First-principles data

| crystal | space group | functional | remark | result |
|---|---|---|---|---|
| Sr2Cu4Ge3Sb | No. 115 | r2SCAN | - | absorption of a small sphere in water (400 to 700 nm) 23 μm²/μm³; absorption of a small sphere in water (700 to 1350 nm) 6.3 μm²/μm³ |
| Rb3Ce2YS6 | No. 12 | HSE06 | - | calculated band gap 2.95 eV |
| Y6Sn2SbTe3 | No. 12 | r2SCAN+rVV10 | metallic, and in good metals electrons carry most of the heat | bulk over shear modulus 1.61; longitudinal sound speed 4.34 km/s; transverse sound speed 2.53 km/s; mean sound speed 2.81 km/s; Debye temperature 270 K; minimum lattice thermal conductivity 0.55 W/(m K) |
| TaNbSe4 | No. 12 | r2SCAN+rVV10 | - | states at the Fermi level 0.58 per eV per atom |